Calculated properties

Q: What does derived from HSE06 and from r²SCAN's bands fitted to HSE06's (with spin-orbit coupling) give for hexagonal GeSiBr (P6_3/mmc, hexagonal) (temperature: 300, bands: hse06, carriers: electrons, doping: 19)?
A: The calculated fundamental gap including spin–orbit effects is 1.31 eV.

Q: What does r2SCAN give for PtCu5Zn3 (Imm2)?
A: The incompressibility is 154 GPa.

Q: What does HSE06 give for trigonal InSiTe3 (P-31m, trigonal)?
A: The calculated energy band gap is 0.95 eV.

Task: estimate the r2SCAN result for cubic Sn2NaK7Ge6 (Pa-3, cubic).
Answer: shear elastic modulus 7 GPa and Young's modulus E 19 GPa